Co5 cluster on Ag(111), non-reacted adsorption configuration | RPBE (remark: the same calculation in r2SCAN+rVV10 missed its lab check) | energy of the heaped or upright form less the flat-lying form: -0.39 eV
amorphous indium-gallium oxide (3:1 In:Ga), In atom (bonded to 5 O; 2.32 Å from the defect) at an O vacancy (charge +2; the missing O was bonded to 4 In; nearest metals In at 2.0 Å, In at 2.2 Å, In at 2.3 Å, In at 3.0 Å and Ga at 3.2 Å) | r²SCAN (remark: not checked against measurements; a learned potential made the glass; without the cell's charged background, about 0.2 eV higher per unit of positive charge; with the core hole its sign may differ) | ΔE<sub>B</sub>(In 1s, initial state) with respect to the pristine-film In average: 0.19 eV | ΔE<sub>B</sub>(In 1s, initial state) with respect to the same site in the defect-free cell: -0.05 eV
unsaturated bond on a Si atom bonded to three O atoms, close to the interface of SiO<sub>2</sub> on Si<sub>0.75</sub>Ge<sub>0.25</sub>(001) strained to match Si, 3.6 Å into the amorphous SiO2 from interface 2, total charge 0, reaction: Si• + HCl → Si-Cl + H | RPBE (remark: one path at one site in one model; the released atom ends up bonded, not free; an end point may not be fully relaxed; the path dips below its start; not checked against measurements) | energy change of the reaction (products minus reactants): -1.11 eV
TaN [P-6m2], H trapped at a vacancy of N | RPBE on rescaled r2SCAN geometries (remark: not checked against measurements) | base-10 logarithm of the number of vacancies per host atom needed to bind half of the hydrogen atoms at 100 °C: -10.1 | base-10 logarithm of the number of vacancies per host atom needed to bind half of the hydrogen atoms at 400 °C: -6.0 | base-10 logarithm of the number of vacancies per host atom needed to bind half of the hydrogen atoms at 800 °C: -4.3